C on P's site in zinc-blende BP (F-43m) (charge -1, no free-carrier scattering, 1e20 defects/cm³) was studied in r2SCAN + T-matrix and Boltzmann transport (remark: this method missed its lab check on dopants that give free carriers), where its lattice thermal conductivity at 300 K (free paths limited by boundaries to 20 nm) equals 30.3 W/(m K), its lattice thermal conductivity at 300 K (free paths limited by boundaries to 100 nm) equals 83.2 W/(m K) and its lattice thermal conductivity at 300 K (free paths limited by boundaries to 1000 nm) equals 202 W/(m K). Within r2SCAN + T-matrix and Boltzmann transport, the point defect $\mathrm{Mo_{i}}$ in cubic diamond (carbon) (neutral, defect concentration 1 × 10²⁰ cm⁻³) (remark: this method missed its lab check) is found to have a lattice thermal conductivity at 300 K (with only the defect's force-constant change, as if it had no mass) of 768 W/(m K).